DFT results

formula & space group & system & functional & remark & binding energy of one added H atom [eV] & volume that one added H atom takes up [Å³] & change of the cell's net moment with one H atom added [μB] \\
\hline
tetragonal Al8Cu4Th & I4/mmm & H interstitial (H_i) & DFT (r2SCAN) & - & -0.61 & 1.8 & 0.00 \\
Hf2WB6 & R-3m & interstitial H & DFT (r2SCAN) & - & -2.19 & 4.8 & 0.00 \\
C15 CaNi2 & Fd-3m & interstitial H & DFT (r2SCAN) & - & 0.39 & 5.2 & -0.40 \\
hexagonal Ir3LaB2 & P6/mmm & H interstitial (H_i) & DFT (r2SCAN) & - & -0.76 & 4.4 & 0.00 \\
tetragonal PtLaGe3 & I4mm & H interstitial (H_i) & DFT (PBE) & - & -0.82 & 4.6 & 0.00 \\
Sc2Co3Si5 & P4/mnc & interstitial H & DFT (PBEsol) & - & -0.46 & 2.3 & 0.00 \\
tetragonal Ir4LuB4 & P4_2/n & H interstitial (H_i) & DFT (r2SCAN) & - & -0.85 & 3.2 & 0.00 \\
Os4B5 & P-6m2 & interstitial H & DFT (r2SCAN) & - & -1.37 & 3.3 & 0.00 \\
orthorhombic Al20Mg2Sc & Amm2 & H interstitial (H_i) & DFT (r2SCAN) & - & -0.22 & 1.5 & 0.00 \\
cubic lanthanum hexaboride (LaB6) & Pm-3m & H interstitial (H_i) & DFT (PBEsol) & - & -1.29 & 2.9 & 0.00 \\
tetragonal AlGa4CoTi & P4/mmm & H interstitial (H_i) & BEEF-vdW & - & -0.98 & 3.3 & 0.00 \\
tetragonal Ir2ScSi2 & I4/mmm & H interstitial (H_i) & DFT (r2SCAN) & - & -0.63 & 1.8 & 0.00 \\
hexagonal WTaSi4 & P6_422 & H interstitial (H_i) & DFT (r2SCAN) & - & -1.33 & 2.4 & 0.00 \\
orthorhombic CdNi2Mg2Gd2 & Cmmm & H interstitial (H_i) & DFT (r2SCAN) & - & 0.41 & 2.9 & 0.10 \\
rhombohedral Ni4LaCa & R-3m & H interstitial (H_i) & DFT (r2SCAN) & - & 0.41 & 5.3 & 0.00 \\
rhombohedral YKTe2 & R-3m & H interstitial (H_i) & r2SCAN+rVV10 & - & -1.61 & 2.7 & 1 \\
hexagonal Al2Ba & P6/mmm & H interstitial (H_i) & DFT (r2SCAN) & - & 0.52 & -3.3 & 0.89 \\
hexagonal Al9Co2Eu & P6/mmm & H interstitial (H_i) & DFT (r2SCAN) & - & -0.18 & 2.6 & 0.19 \\
Er4Ni2CdSn & I4/mcm & interstitial H & DFT (r2SCAN) & 4f moments left out & 0.84 & 0.5 & 0.42 \\
tetragonal SnPt2Lu5 & I4/mcm & H interstitial (H_i) & DFT (r2SCAN) & - & 1.16 & 0.0 & 0.00 \\
tetragonal Ni2MgLa2 & P4/mbm & H interstitial (H_i) & DFT (r2SCAN) & - & 0.70 & -1.5 & 0.00 \\
Y2Pd2Cd & P4/mbm & interstitial H & DFT (r2SCAN) & - & 0.18 & 3.2 & 0.00 \\
tetragonal CoNdGe3 & I4mm & H interstitial (H_i) & DFT (r2SCAN) & 4f moments left out & -0.54 & 3.7 & 0.00 \\
cubic Cu4PdLa & F-43m & H interstitial (H_i) & DFT (r2SCAN) & - & 0.18 & 3.6 & 0.00 \\